At the HSE06 level, a Cu_Al center in rhombohedral AlLaO3 (space group R-3c) (net spin 2 μB at charge 0 and 1 μB at charge -1) shows a mass-weighted displacement ΔQ between the charge states (0/-1) of 2.15 amu^½ Å and a largest displacement of an atom between the charge states (0/-1) of 0.11 Å.
According to HISS, the (Cl_C + C_Si) complex in 4H-SiC (on the hexagonal site of C and the quasi-cubic site of Si, net spin 0 μB at charge +1 and 1 μB at charge 0) has a mass-weighted displacement ΔQ between the charge states (+1/0) of 1.57 amu^½ Å and a largest displacement of an atom between the charge states (+1/0) of 0.27 Å.
According to HSE06, the Ga_As defect near the Al2O3/In0.5Ga0.5As(001) interface with cation termination (0.7 Å into the In0.5Ga0.5As from interface 2, the lower cation-terminated (001) face of In0.5Ga0.5As against Al2O3, at a site bonded to 2 Ga + 2 In) (remark: one site in one model; a metastable level; includes a wider rearrangement of the stack; the defect moves or rebonds away from this site; not converged with the cell's size; this method missed its lab check; includes rebonding) has a mass-weighted displacement ΔQ between the charge states (+1/0) of 11.2 amu^½ Å.
At the HSE06 level, the (V_Ga + C_As) complex in cubic GaAs (net spin 1 μB at charge -1 and 2 μB at charge -2, in a metastable form at charge -1) (remark: may be a broken-symmetry spin state; the pair isn't bound at some charges) shows a mass-weighted displacement ΔQ between the charge states (-1/-2) of 3.66 amu^½ Å and a largest displacement of an atom between the charge states (-1/-2) of 0.30 Å.